First-principles data

1. Nb2AsP (space group Pc): DFT (PBEsol) a-axis length 4.785 angstrom, b 9.558 angstrom, c 6.198 angstrom